Calculated properties

NaCr2CmO8 (space group I-4m2) by r²SCAN -> sizes of spin moments (with spin-orbit coupling, Cm) 6.23 μB
cubic Co6Hf2B (space group Fm-3m) by r²SCAN -> sizes of spin moments (with spin-orbit coupling, Hf) 0.19 μB, sizes of spin moments (with spin-orbit coupling, Co) 0.70 μB, net spin moment (with spin-orbit coupling) 2.93 μB per formula unit